Computed values

- cubic copper (space group Fm-3m), substitutional Co-Mn pair (both on Cu sites), 108-site supercell, 3.57 Å apart, on lattice sites 3.57 Å apart, sharing 4 host neighbours, parallel moments: r2SCAN (remark: not checked against measurements; a lower filling of the d orbitals may be missing) energy cost of switching to antiparallel (antiferromagnetic) alignment of the moments 0.010 eV